Computed values

compound, space group, case, theory, calculated bandgap [eV]
Al2Se5, I4/m, -1% biaxial strain in the (001) plane, HISS, 2.67